KMoReO6 (space group P42/mmc), non-spin-polarized by r²SCAN -> density 6.14 g/cm³, cohesive energy 5.46 eV/atom, states at Fermi level 0.222 per eV per atom
Ta2S3 (space group P-31m) by r²SCAN+rVV10 -> density 8.69 g/cm³, cohesive energy 6.40 eV/atom, states at Fermi level 0.24 per eV per atom